DFT results

Crystal	Symmetry	Functional	Workfunction [eV]
In4Sb3Se (1 0 2)	I-42m, tetragonal	r²SCAN+rVV10	4.05